r²SCAN run on ordered Rb1.5K0.5CaPb (#6), biaxially strained by +1.5% in the (100) plane, cell otherwise fixed finished: mean nearest-neighbor separation = 3.569 Å, shortest Rb–X distance (X in the first shell) = 3.988 Å, longest center-to-vertex distance in the Rb coordination polyhedron = 4.822 Å